Computed values

At the r2SCAN level, the (001) facet of CaCoSi2 [P2_1/m] (spin-restricted) shows a work function of 3.27 eV. According to r²SCAN+U, GdZn7Ni11AlO32 [Cm] has an energy of formation of -1.26 eV per atom.